{"compound": "nickel vanadium oxide (Ni₅VO₈)", "space_group": "F4̄3m, no. 216", "method": "r2SCAN+U", "formation energy per atom [eV atom⁻¹]": -1.46}
{"compound": "FeBrCl₂", "space_group": "Pnnm, no. 58", "method": "r2SCAN+rVV10", "formation energy per atom [eV atom⁻¹]": -0.95}
{"compound": "rubidium lithium oxide (RbLiO)", "space_group": "Pnma, no. 62", "method": "r2SCAN+rVV10", "formation energy per atom [eV atom⁻¹]": -1.56}
{"compound": "nickel copper hydride (Ni₃CuH₂)", "space_group": "Cmmm, no. 65", "method": "DFT-r2SCAN", "formation energy per atom [eV atom⁻¹]": 0.02}
{"compound": "ScMnGe", "space_group": "P-62m", "method": "DFT-PBE", "formation energy per atom [eV atom⁻¹]": -0.55}
{"compound": "cadmium hafnium bromide (CdHfBr₆)", "space_group": "R3̄, no. 148", "method": "HSE06+D3", "formation energy per atom [eV atom⁻¹]": -1.28}
{"compound": "Ag2SnTe2", "space_group": "P-3m1", "method": "r2SCAN+rVV10", "formation energy per atom [eV atom⁻¹]": -0.12}
{"compound": "RuRh₃ZnAl₃ intermetallic", "space_group": "R3̄m, no. 166", "method": "DFT-r2SCAN", "formation energy per atom [eV atom⁻¹]": -0.91}
{"compound": "sodium palladium hydride (Na₃PdH₇)", "space_group": "R3̄m, no. 166", "method": "DFT-r2SCAN", "formation energy per atom [eV atom⁻¹]": -0.20}
{"compound": "cesium vanadium fluoride (Cs₂VF₆)", "space_group": "Cmcm, no. 63", "method": "DFT-r2SCAN", "formation energy per atom [eV atom⁻¹]": -3.24}
{"compound": "indium chloride (InCl)", "space_group": "P2₁3, no. 198", "method": "r2SCAN+rVV10", "formation energy per atom [eV atom⁻¹]": -0.97, "measured": "InCl (cubic, P213): formation enthalpy = -186 kJ/mol"}
{"compound": "CuCrO(AsO₄)", "space_group": "C2/c, no. 15", "method": "DFT-r2SCAN", "formation energy per atom [eV atom⁻¹]": -1.51}
{"compound": "niobium manganese silicide (NbMnSi)", "space_group": "P6̄2m, no. 189", "method": "DFT-r2SCAN", "formation energy per atom [eV atom⁻¹]": -0.60}
{"compound": "stannite Cu₂ZnGeTe₄", "method": "DFT-HSE06", "formation energy per atom [eV atom⁻¹]": -0.31}
{"compound": "Gd4O4Se3", "space_group": "Amm2", "method": "DFT-r2SCAN", "formation energy per atom [eV atom⁻¹]": -3.04}
{"compound": "AuP₂O₆", "space_group": "Pbam, no. 55", "method": "DFT-r2SCAN", "formation energy per atom [eV atom⁻¹]": -1.69}
{"compound": "barium hafnium molybdenum oxide (Ba₂HfMoO₆)", "space_group": "P4/mmm, no. 123", "method": "DFT-r2SCAN", "formation energy per atom [eV atom⁻¹]": -3.12}
{"compound": "lithium palladium boride (LiPd₂B₂)", "space_group": "I4/mmm, no. 139", "method": "DFT-r2SCAN", "formation energy per atom [eV atom⁻¹]": -0.21}
{"compound": "gallium chromium oxide (GaCrO₃)", "space_group": "R3c, no. 161", "method": "r2SCAN+U", "formation energy per atom [eV atom⁻¹]": -2.26}
{"compound": "ScAl₂CON", "space_group": "R3̄m, no. 166", "method": "DFT-r2SCAN", "formation energy per atom [eV atom⁻¹]": -1.81}
{"compound": "Cs2TeS2", "space_group": "Cmc21", "method": "DFT-PBE", "formation energy per atom [eV atom⁻¹]": -0.85}
{"compound": "barium lead oxide (Ba₃Pb₂O₇)", "space_group": "Cmcm, no. 63", "method": "DFT-r2SCAN", "formation energy per atom [eV atom⁻¹]": -2.09}
{"compound": "RhCdH", "space_group": "P4/mmm", "method": "DFT-r2SCAN", "formation energy per atom [eV atom⁻¹]": -0.10}
{"compound": "Zn(IO3)2", "space_group": "P21", "method": "r2SCAN+D4", "formation energy per atom [eV atom⁻¹]": -0.67}